{"compound": "reaction Ir(EtCp)(chd)* + O* → Ir(EtCp)* + cyclo[CH(O)CHCH2CH2CHCH]* on Ir(111) precovered with 7.4 O per nm²", "system": "1.61 nm² cell, chd: 1,3-cyclohexadiene", "method": "rev-vdW-DF2", "remark": "DFT didn't follow the whole path", "r(Ir···C) of the scissile bond in the transition structure [Å]": 2.15, "C-O bond length in the transition state (forming bond) [Å]": 2.81, "rigid-slab imaginary frequency at the first-order saddle point, given as a positive number [1/cm]": 128, "net charge on the adsorbate at the saddle point (Bader partitioning) [e]": 0.14, "zero-point energy contribution to the forward activation barrier [eV]": 0.01}